Simulation summary

With PW91, we obtain for trigonal Al₂NP in P3m1, no. 156 (ε_[11̄00] = +1.2%, uniaxial) an energy relative to the unstrained cell of 1.006 meV/atom and a uniaxial stress, positive in tension of 1.786 GPa. Calculations on rhombohedral BiTe in R3̄m, no. 166 (biaxial ε∥ = +1.5%, (0001) plane) with PET-MAD-S 1.6 (machine-learned potential) (remark: doubtful: it relaxed to a cell whose proportions differ from the given one's by over 8%) yield an energy relative to the unstrained cell of 1.296 meV/atom and a mean in-plane stress, positive in tension of 0.358 GPa. Calculations on rhombohedral Al₂CS in R3m, no. 160 (+1% [11̄00] uniaxial strain, lateral dimensions fixed) with PBEsol yield an energy relative to the unstrained cell of 1.059 meV/atom and a uniaxial stress, positive in tension of 2.196 GPa. Calculations on rhombohedral Na₂TaNbO₆ in R3, no. 146 (+2% biaxial (0001) strain at constant perpendicular cell length) with PBE yield an energy relative to the unstrained cell of 8.911 meV/atom and a mean in-plane stress, positive in tension of 5.516 GPa. With PET-MAD-S 1.6 (machine-learned potential), we obtain for monoclinic HfTiNb₂N₄ in P2/m, no. 10 (biaxial ε∥ = +1.5%, (001) plane) an energy relative to the unstrained cell of 4.505 meV/atom and a mean in-plane stress, positive in tension of 4.474 GPa. Calculations on hexagonal W₃MoS₈ in P6̄m2, no. 187 (biaxial ε∥ = -2.25%, (0001) plane) with GFN1-xTB (tight binding) yield an energy relative to the unstrained cell of 12.79 meV/atom and a mean in-plane stress, positive in tension of -5.532 GPa. Calculations on 15R-SiC in R3m (-1% biaxial strain in the (0001) plane) with MEAM (force field) yield an energy relative to the unstrained cell of 3.878 meV/atom and a mean in-plane stress, positive in tension of -6.037 GPa. With SevenNet-0 (machine-learned potential), we obtain for monoclinic Mn₂CoNi in P2/m, no. 10 (+2.4% biaxial (001) strain at constant perpendicular cell length) an energy relative to the unstrained cell of 13.21 meV/atom and a mean in-plane stress, positive in tension of 7.529 GPa.